Simulation summary

Compound	Symmetry	System	Method	Remark	Electron effective mass m* [m₀]
KLaZr2O6	P4/mmm	at 2.5 GPa	GGA-PBE	-	0.57
MgCdZn2O4	P3m1	-2% uniaxial strain along [1-100]	GGA-PBEsol	-	0.14
PF5 (phosphorus(V) fluoride)	P6_3/mmc	-	rev-vdW-DF2	-	0.72
magnesium cadmium oxide (Mg2CdO3)	C2/m	-	GGA-PBEsol	-	0.26
ordered Ge0.5Si0.5O2	P2_1/c	+0.75% [001] uniaxial strain	PBE+D3	-	0.36
LuInSi2O7	C2	-	GGA-PBE	-	0.44
gallium aluminum phosphide (GaAl2P3)	Cc	-	DFT-LDA	doubtful	0.34
ordered Sn0.5Ge0.5S1.5Se0.5	P1	-1.5% (001) biaxial strain	DFT-LDA	-	0.24
ordered Sn0.2Si0.8C	I-4m2	+1.5% (100) biaxial strain	GGA-PBE	-	0.30
Al3AsP2	P3m1	-	MS2	-	0.33
ordered LiCl0.8Br0.2	I4/mmm	pressure: 4 GPa	GGA-PBEsol	-	0.43
barium titanium lead oxide (Ba2TiPbO6)	Fm-3m	-	GGA-PBEsol	-	0.37
calcium aluminum tantalum oxide (Ca2AlTaO6)	P4/mmm	-	mBJ	doubtful	0.50
tin magnesium oxide (Sn3MgO4)	P4mm	-	DFT-LDA	-	0.47
BiCaMg2P	P3m1	+3.6% biaxial strain in (11-20), no Poisson relaxation	LAK	-	0.14
yttrium scandium gallium nitride (YSc2GaN4)	Cm	in the YSc2InN4 lattice	GGA-PBEsol	doubtful	0.35